Calculated properties

[rSCAN] Li2PbGeSe2S2 (Fmm2): calculated E_gap = 2.25 eV
[DFT-r2SCAN] monoclinic PbSiO4 (P2/c, #13), constrained to the SnSiO4 lattice: calculated E_gap = 1.96 eV
[PBEsol+D3(BJ)] In4As3Bi (P-43m): calculated E_gap = 0.00 eV
[DFT-PBEsol] monoclinic Nb6Cr (C2/m, #12), under uniaxial strain of +0.5% in the [100] direction: calculated E_gap = 0.00 eV
[DFT-HSE06] In4AlAs4Sb (R3m), +1.5% shear strain between [1-100] and [11-20]: calculated E_gap = 0.47 eV
[r²SCAN+D3(BJ)] hcp Ar (P63/mmc), at 8 GPa: calculated E_gap = 10.57 eV [lab value: Ar (solid, Fm-3m) at ambient pressure: band gap 14.16 eV]
[DFT-HSE06] HfMoS2Te2 (P-3m1): calculated E_gap = 0.00 eV
[TASK] monoclinic Cs2NaInI4 (P2/m, #10), under biaxial strain of +3% in the (001) plane (remark: doubtful: the run may have ended in a false, metastable or unconverged electronic or spin state): calculated E_gap = 4.22 eV
[r²SCAN+D3(BJ)-ATM] tetragonal K2MgSiS4 (I-42m, #121): calculated E_gap = 4.26 eV
[DFT (LDA)] β-aluminium titanate (Cmcm, #63): calculated E_gap = 2.99 eV
[DFT-r2SCAN] rhombohedral yttrium scandate (R32, #155): calculated E_gap = 4.94 eV [lab value: YScO3 (amorphous): band gap 6.0 eV (film)]
[DFT-PBEsol] rhombohedral SnGe8C (R3m, #160): calculated E_gap = 0.00 eV